{"compound": "trigonal WGe₂SiO₈", "space_group": "P3m1, #156", "method": "MACE-MPA-0+D3(BJ) (machine-learned potential)", "volume [Å^3/atom]": 22.0}
{"compound": "trigonal HfTiRuN₃", "space_group": "P3m1, #156", "method": "GGA-PBE", "N(E) within ~0.2 eV of EF [states/eV per atom]": 0.437}